crystal	symmetry	case	theory	result
TaCdI4	C2/m	-	r2SCAN+D3(BJ)	density of states N(E) averaged over approximately EF ± 0.2 eV 0.626 states/eV per atom
orthorhombic Ga4NAs3	Pmm2	on the lattice of Ga4NP3	LDA	density of states N(E) averaged over approximately EF ± 0.2 eV 0.040 states/eV per atom
Ta3TiCN3	P4mm	-	PBEsol	density of states N(E) averaged over approximately EF ± 0.2 eV 0.394 states/eV per atom; GH 181.2 GPa; E_VRH 460.8 GPa; c11 585.3 GPa; c12 309.5 GPa; c13 127.7 GPa
orthorhombic W-Rh compound WRh	Pmma	-	HISS	density of states N(E) averaged over approximately EF ± 0.2 eV 0.554 states/eV per atom; average electron speed at the Fermi level 6.219 10⁵ m/s
tetragonal Ti-Pd-Ag compound Ti2Pd3Ag	P4mm	-	rev-vdW-DF2	density of states N(E) averaged over approximately EF ± 0.2 eV 0.449 states/eV per atom
cubic Nb-Ni compound NbNi5	F-43m	at 4 GPa	OFR2	density of states N(E) averaged over approximately EF ± 0.2 eV 0.731 states/eV per atom
rhombohedral indium gold antimonide (In2Au3Sb5)	R3m	-	r2SCAN+SOC	density of states N(E) averaged over approximately EF ± 0.2 eV 0.572 states/eV per atom
tetragonal Mo-Ni-Al compound MoNi2Al	P4/mmm	-	r2SCAN	density of states N(E) averaged over approximately EF ± 0.2 eV 0.757 states/eV per atom; average electron speed at the Fermi level 3.856 10⁵ m/s
cubic Li-Nb-Cu compound LiNbCu4	F-43m	-	vdW-DF-cx	density of states N(E) averaged over approximately EF ± 0.2 eV 0.688 states/eV per atom
hexagonal La2Cu2GeSn	P-6m2	-	WC	density of states N(E) averaged over approximately EF ± 0.2 eV 0.495 states/eV per atom
orthorhombic Ti-Ga compound Ti5Ga	Cmmm	-	LDA	density of states N(E) averaged over approximately EF ± 0.2 eV 1.312 states/eV per atom
tetragonal lanthanum osmium silicide (LaOsSi3)	I4mm	-3% biaxial strain in the (001) plane	HSE06	density of states N(E) averaged over approximately EF ± 0.2 eV 0.308 states/eV per atom; energy relative to the unstrained structure 25.45 meV per atom; mean in-plane normal stress in the tension-positive convention -7.708 GPa
Sr2SnPbSi	Pm	-1.2% biaxial strain in the (010) plane	HSE06	density of states N(E) averaged over approximately EF ± 0.2 eV 0.285 states/eV per atom; energy relative to the unstrained structure 2.854 meV per atom; mean in-plane normal stress in the tension-positive convention -1.224 GPa
orthorhombic lanthanum silver gold silicide (La2Ag3AuSi4)	C222	-	r2SCAN	density of states N(E) averaged over approximately EF ± 0.2 eV 0.240 states/eV per atom
orthorhombic Ti-Zn-Al compound TiZnAl	Immm	-	vdW-DF3-opt2	density of states N(E) averaged over approximately EF ± 0.2 eV 0.405 states/eV per atom
tetragonal Zr-Rh-Cu compound ZrRh2Cu	P4/mmm	-	PBEsol+SOC	density of states N(E) averaged over approximately EF ± 0.2 eV 0.872 states/eV per atom; average electron speed at the Fermi level 2.923 10⁵ m/s
orthorhombic B4AlSb3As2	Imm2	+1.5% uniaxial strain along [001]	PBEsol	density of states N(E) averaged over approximately EF ± 0.2 eV 0.099 states/eV per atom; energy relative to the unstrained structure 1.599 meV per atom; uniaxial normal stress (compression negative) 1.937 GPa
B2 PdAl	-	-	LDA	density of states N(E) averaged over approximately EF ± 0.2 eV 0.311 states/eV per atom; average electron speed at the Fermi level 10.54 10⁵ m/s
hexagonal CrGeN2	P6_3/mmc	-	r2SCAN	density of states N(E) averaged over approximately EF ± 0.2 eV 0.345 states/eV per atom
tetragonal VGeSb	I4mm	-	r2SCAN	density of states N(E) averaged over approximately EF ± 0.2 eV 0.509 states/eV per atom; average electron speed at the Fermi level 3.311 10⁵ m/s
tetragonal Y-Au-Cu compound YAuCu	I4mm	-	optB88-vdW	density of states N(E) averaged over approximately EF ± 0.2 eV 0.391 states/eV per atom; average electron speed at the Fermi level 6.090 10⁵ m/s
rhombohedral Y-Ni-Ga compound YNiGa2	R-3m	-	HSE06	density of states N(E) averaged over approximately EF ± 0.2 eV 0.389 states/eV per atom; average electron speed at the Fermi level 5.881 10⁵ m/s
rhombohedral InGa4PBi4	R3m	on the lattice of InGa4PSb4	HSE06	density of states N(E) averaged over approximately EF ± 0.2 eV 0.067 states/eV per atom
rhombohedral strontium iridium germanide (SrIrGe2)	R-3m	-	PBEsol	density of states N(E) averaged over approximately EF ± 0.2 eV 0.590 states/eV per atom; average electron speed at the Fermi level 4.142 10⁵ m/s